Calculated properties

NiCl2(10-14) with one added NiCl2 unit, reaction Ni(NH3)2* + 2 Cl* → NiCl2(NH3)2(g) at the added Ni atom (originally bonded to 4 Cl), 1.44 nm² cell by rev-vdW-DF2//r2SCAN+rVV10 (remark: not checked against measurements; another spin state is close in energy; its electronic state is in doubt) → E$_{des}$(etch product) 1.13 eV